First-principles data

At the r²SCAN + Landauer transport level, the (21-32) twin grain boundary in hcp titanium (remark: this method missed its lab check) shows a specific resistance of 2.71 fΩ m², a mean electron reflection probability of 62.3 % and a Landauer conductance divided by cross-sectional area of 0.2300 ×10¹⁵ S/m².
According to DFT (r2SCAN), C on O's site in monoclinic HfO2 (P21/c) (on the O site with 4 Hf neighbours at a mean 2.20 Å, net spin 1 μB at charge -1 and 0 μB at charge -2) (remark: one charge is never the lowest (negative U); such values missed their lab check) has a photoluminescence linewidth at 0 K for recombination of a conduction-band electron with the defect in charge state -1 of 0.49 eV.
At the dielectric-dependent r²SCAN hybrid on r²SCAN geometries level, the threading edge (a-type) dislocation in ZnO (P63mc) (Burgers vector 1/3⟨11-20⟩, line along [0001], glide plane (1-100), core structure: 8 ring, dipole array with cores 18 Å apart) (remark: the same calculation in HSE06 missed its lab check) shows an energy of the highest occupied state above the bulk valence band maximum, for a bulk band gap of 3.36 eV of 0.20 eV and a lowest unoccupied level relative to the bulk VBM (bulk band gap 3.36 eV) of 3.27 eV.
At the PBEsol ΔSCF on HSE06 geometries level, the mean line of the regular Si atoms inside the amorphous SiO2 in a stack of SiO2 on (111)-oriented Si (remark: one small model of the interface; the frozen core made Si's shifts 12% too large in test molecules; includes this model's interface dipole) shows an E_B − ⟨E_B⟩ for Si 2p (average taken inside the Si layer) of 3.58 eV.
According to DFT (r2SCAN), C at the coincidence interface of Cu(111) with Si-terminated 3C-SiC(111) (substituting for Cu 0.8 Å from the interface plane, one solute atom per 0.72 nm², matched at 13:9 surface cells, rotated by 13.9°, SiC strained by -1.4% and -1.4%) (remark: not checked against measurements; an idealized interface, with no sites tried inside the SiC; the solute relaxes over 1 Å off that site) has an energy of the segregated solute minus that of the solute on an interstitial site in bulk Cu of -0.11 eV.
According to HSE06 + Boltzmann transport with a constant mean free path, YCuSb2 (P4/nmm, tetragonal) (geometry optimized at the r²SCAN level) (remark: the same calculation in r2SCAN missed its lab check; the mean Hall coefficient's sign depends on the scattering that is assumed; so anisotropic that a polycrystal's value can lie far from the mean) has a low-field ordinary Hall constant at 295 K for a field applied along the a direction (positive if hole-like) of 1.08 ×10⁻¹⁰ m³/C, a low-field ordinary R_H (295 K, H ∥ c) of 3.58 ×10⁻¹⁰ m³/C and a directional mean of the ordinary Hall coefficient for ω_cτ ≪ 1 at 295 K (R_H < 0 for electrons) of 1.91 ×10⁻¹⁰ m³/C.
At the DFT (r2SCAN) level, an O atom (bonded to 3 In; 3.30 Å from the defect) at an O vacancy holding two H (charge 0; as two H on metals; the missing O was bonded to 3 In and 1 Zn; nearest metals In at 2.1 Å, In at 2.2 Å, Zn at 2.3 Å, In at 3.1 Å and In at 3.2 Å) in amorphous InGaZnO_x (In/Ga/Zn molar ratio 10/1/1) (remark: not checked against measurements; a learned potential made the glass; with the core hole its sign may differ) shows a ΔE_B(O 1s, initial state) with respect to the pristine-film O average of -0.46 eV and an initial-state chemical shift of the O 1s XPS binding energy from the same atom's defect-free value of -0.38 eV.
At the rev-vdW-DF2 level, N2 adsorbed on bare W(110) (coverage 0.88 per nm², intact) shows a shortest N-W bond length between adsorbate and surface of 2.06 Å.
At the ωB97M-V//ωB97X-D3(BJ) level, the gas-phase dissociation PhCF3 → C7H5F2 (SMILES F[C](F)c1ccccc1) + F (parent molecule: trifluoromethylbenzene) (remark: not checked against measurements) shows a 0 K bond dissociation energy of 5.09 eV.
According to r²SCAN+rVV10 on rev-vdW-DF2 geometries, an ordered monolayer of the carboxylic acid C11H5F17O2 (R-COOH → RCOO* + H*, R = 1H,1H,2H,2H-perfluorodecyl, H* on a surface anion) on α-Al2O3 (surface orientation (0001), no adsorbates) (3.41 molecules/nm², 2 per cell) (remark: not checked against measurements; includes a rearrangement of the surface) has an energy change per molecule on reaction of the gas with the uncoated surface (negative if energy is released) of -3.29 eV.
At the HSE06-D3(BJ)//r²SCAN+rVV10 level, the reaction NH3(g) → NH2* + H* (dissociative adsorption) at two top atoms that surface each other across a trough (bare Si and bare Si) on H-covered Si(110) surface, apart from the reacting sites (slab model with a 1.25 nm² lateral cell) (remark: not checked against measurements) shows a pre-reaction adsorption energy, negative when bound of -1.69 eV and an E_rxn (product vs. separated reactants) of -2.46 eV.
At the BEEF-vdW on rescaled rev-vdW-DF2 geometries level, subsurface interstitial O under the Ta(110) surface (1.6 O atoms/nm², most stable site up to 2.15 Å deep) (remark: the same calculation in rev-vdW-DF2 missed its lab check on pure metals) shows an E_abs (O reference: H2O(g) − H2(g), exothermic if < 0) of -0.58 eV and a relative energy vs. surface O of 2.04 eV.
According to DFT (r2SCAN), Ag_Ge in α-Ge has a nearest-neighbor Ag-Ge distance (charge state +1) of 2.46 Å, a displacement of Ag from the lattice site in charge state +1 of 0.07 Å, a nearest-neighbor Ag-Ge distance (charge state 0) of 2.44 Å, a displacement of Ag from the lattice site in charge state 0 of 0.03 Å, a nearest-neighbor Ag-Ge distance (charge state -1) of 2.41 Å and a displacement of Ag from the lattice site in charge state -1 of 0.04 Å.
According to TASK, near-interfacial V_O defect with one N atom added, a-HfO2 on a-InGaZn4O7 (distance from interface 1 into the amorphous InGaZn4O7: 2.7 Å) (remark: one site in one model; shallow levels aren't counted; includes a wider rearrangement of the stack) has an equilibrium trap charge state with E_F at E_v of a-InGaZn4O7 of 3 e and a q(E_F = E_CBM), a-InGaZn4O7 of -1 e.
At the r²SCAN+rVV10 level, the reaction Si-N + NH3 → Si-NH2 + H-N of one molecule with one Si-N bond in amorphous SiBCN network in which 8% of the atoms are hydrogen (simulation cell Si28B24N54C8H10) (at one 1.67 Å bond picked as typical, with the attacked Si bonded to 3 N and 1 C, and the leaving N to 3 Si at angles of 124° and 140° to the bond, in the product) (remark: the glass is a bond-switching model; other bonds change too; the attacked bond doesn't fully break) shows a d(Si–N) between the attacked and leaving atoms of 1.76 Å, a distance of the molecule's nitrogen atom from the attacked silicon atom of 1.73 Å, an interatomic distance between the reacting molecule's N and the migrating H of 2.78 Å and a leaving N–transferred H separation of 1.05 Å.
According to hybrid DFT (HSE06), w-GaN with 18.8% Hf and 6.25% compensating vacancies on the cation sublattice (zero stress, one Ga36Hf9N48 special quasirandom structure (SQS)) (remark: not checked against measurements; functionals disagree widely) has a kt² of 3.3 %.
At the PBEsol on HSE06 geometries level, Mn on Ga's site in InGaZnO4 (P2/m) (Ga and Zn ordered in rows, charge +1, spin 3/2, about Cs symmetry, nucleus: Ga with 4 O at 1.88 to 1.90 Å, 3.15 Å from the atom with the most spin) shows a ⁶⁹Ga quadrupole coupling constant of -7.97 MHz and an atomic spin population (Voronoi partitioning) of 0.007 electrons.
According to HSE06 on r²SCAN geometries, the twin-like I3 (T2) stacking fault on (0001) planes in InP (P6_3mc, hexagonal) (remark: not checked against measurements) has a planar fault energy of -19.6 mJ/m².
According to CCSD(T)//ωB97X-D3(BJ), MoO2Cl2 + BCl3 → MoO(BCl2O)Cl3 (addition, gas phase) (remark: not checked against measurements) has a ΔH_r(T = 298 K) of -29.5 kJ mol⁻¹.
According to r²SCAN on r²SCAN+rVV10 geometries, an N atom (in C4H14N3Sn; bonded to 2 C and Sn; one of 2 alike) of the adsorbed product of the step O-Sn(NMe2)3* + NH3 → O-Sn(NH2)(NMe2)2* + HNMe2 (earlier: Sn(NMe2)4 binds at O-H and loses NMe2 as HNMe2) on (101)-oriented α-cristobalite SiO2 with a single-silanol surface concentration of 4.9 × 10¹⁴ cm⁻² (adsorbate coverage of 0.61 per nm²) (remark: the product may have lower forms) has a Bader atomic charge q(N) in the electronic ground state of -1.25 e, a N Bader charge (core-hole state, incl. hole charge) of -1.17 e, an adsorbate Bader electron gain in the core-hole state (overstates charge transfer) of 0.11 and an initial-state ΔBE(N 1s) range across like atoms (max − min) of 0.32 eV.
According to transition-state theory on r²SCAN+rVV10, the reaction O-H* + Ti(NMe2)4 → O-Ti(NMe2)3* + HNMe2 (Ti(NMe2)4 = tetrakis(dimethylamido)titanium) at a full inhibitor layer of acetic acid (bound by AcOH + OH* → C2H3O2* + H2O; 4.1 per nm²), less one molecule per cell, on a-TiO2 (4.1 OH/nm²) (1.46 nm² surface unit cell, gas-phase pressure of 10 Pa) (remark: not checked against measurements; from a constrained structure, not a true saddle; one patch of a glass that a learned potential made; with estimated vibrations) has a log10 of the net rate per site in s⁻¹ at 150 °C, ignoring competing reactions of 0.1, a log10 of the net rate per site in s⁻¹ at 250 °C, ignoring competing reactions of -1.3 and a log10 of the net rate per site in s⁻¹ at 350 °C, ignoring competing reactions of -2.3.
At the DFT-PBEsol level, the band of the S-H stretch of SH2 bonded to Zn (the 4th highest in wavenumber of 6 such; one mode per cell) on zincblende ZnS(110) surface with one H2S adsorbed per surface Zn atom and 1/3 of the molecules dissociated to SH + H (computational cell 1.2 nm² in area) (remark: not checked against measurements; rough, from few k-points) shows an infrared band strength per cell, summed over the two in-plane axes of 4100 km/mol.
At the harmonic transition-state theory on r²SCAN+rVV10//rev-vdW-DF2 level, MoO2(CH3)Cl* → MoO2Cl* + CH3* on Mo(111) (remark: the same calculation in rev-vdW-DF2 missed its lab check on barriers) shows a log10(k_1/s⁻¹), forward step, T = 200 °C of 12.5, a log10(k_1/s⁻¹), forward step, T = 300 °C of 12.5, a log10(k_1/s⁻¹), forward step, T = 400 °C of 12.6 and a log10 of the site-normalized backward rate constant in s⁻¹ at unit coverages, 300 °C of 9.0.
According to r²SCAN-D4//ωB97X-D3(BJ), the gas-phase dissociative ionization e⁻ + GeCl(NMe2)2 → Ge(NMe2)2⁺ + Cl + 2 e⁻ (remark: not checked against measurements) has a reaction threshold energy from thermochemistry at 0 K of 9.54 eV.